{"formula": "Ge6SnTe8", "sg": "No. 148", "case": "2D sheet, 1L", "xc": "HSE06 hybrid DFT", "calculated band gap [eV]": 0.45}
{"formula": "Ta2NbSi2 (100)", "sg": "No. 127", "case": "6.7-Å-thick slab", "xc": "MS-B86bl", "density of states within about 0.2 eV of the Fermi level [states/eV per atom]": 0.927}
{"formula": "InBP2 (11-20)", "sg": "No. 160", "case": "9.1-Å-thick slab", "xc": "HISS", "calculated band gap [eV]": 1.38}
{"formula": "CaMgY2O8", "sg": "No. 8", "xc": "MACE-MPA-0 (machine-learned potential)", "volume [Å³/atom]": 13.6}
{"formula": "PbB2Se4 (100)", "sg": "No. 97", "case": "14.8-Å-thick slab", "xc": "HISS+SOC", "ionization energy [eV]": 6.34}
{"formula": "Na2Te2AsPO10", "sg": "No. 1", "xc": "GGA-PBEsol", "remark": "doubtful", "hole mass (harmonic mean over directions) [m_e]": 1.203}
{"formula": "EuCo2P2", "sg": "No. 139", "xc": "r2SCAN meta-GGA", "remark": "doubtful: it relaxed to a cell whose proportions differ from the given one's by over 8%", "energy of formation [eV/atom]": -0.94}
{"formula": "Na3Ca2TaO6", "sg": "Fddd", "xc": "HSE12s", "calculated widest gap near the Fermi level [eV]": 6.204, "calculated gap between filled and empty levels [eV]": 6.204}